Computed values

Q: What does HSE06 give for LiAuO2 in Cmcm?
A: The calculated lowest direct band-gap energy E_dir is 3.022 eV.

Task: estimate the HSE06 result for LiLuC2O6 in R-3, rhombohedral (+1.6% uniaxial strain along [0001]).
Answer: calculated lowest direct band-gap energy E_dir 7.093 eV

Q: What does DD-r2SCANH+SOC give for Au2BrI in P-421m, tetragonal (+1% uniaxial strain along [110])?
A: The calculated lowest direct band-gap energy E_dir is 2.804 eV.

Q: What does DSH give for Ga2AlBP4 in P3m1, trigonal (+3% biaxial strain in the (10-10) plane)?
A: The calculated lowest direct band-gap energy E_dir is 1.286 eV.

Task: estimate the r2SCANh result for Y3CuPbS7 in P63.
Answer: calculated lowest direct band-gap energy E_dir 1.489 eV

Task: estimate the HISS+SOC result for Ga7P3As3Sb in R3m, rhombohedral.
Answer: calculated lowest direct band-gap energy E_dir 0.651 eV

Q: What does HISS give for MgPbSeS in P1, triclinic?
A: The calculated lowest direct band-gap energy E_dir is 2.702 eV and the harmonic mean of the directional hole effective masses is 0.764 m₀.

Task: estimate the RS-DDH+SOC result for the magnesium zinc sulfide Mg3Zn4S7 in R3m, rhombohedral.
Answer: calculated lowest direct band-gap energy E_dir 3.770 eV

Q: What does HSE06 give for the strontium vanadium oxide SrV2O6 in C2/m, monoclinic (+1.6% biaxial strain in the (010) plane)?
A: The calculated lowest direct band-gap energy E_dir is 4.301 eV.

Q: What does HSE06 give for the beryllium mercury zinc sulfide BeHgZn2S4 in I-42m, tetragonal?
A: The calculated lowest direct band-gap energy E_dir is 2.800 eV.

Task: estimate the HSE06 result for Zn4SSe3 in P3m1, trigonal (-0.5% biaxial strain in the (0001) plane).
Answer: calculated lowest direct band-gap energy E_dir 2.451 eV, strain-induced change in total energy 0.464 meV atom⁻¹ and mean in-plane normal stress in the tension-positive convention -0.672 GPa

Task: estimate the HSE06 result for In3BP4 in Pmm2, orthorhombic (on the lattice of Ga3BP4).
Answer: calculated lowest direct band-gap energy E_dir 0.796 eV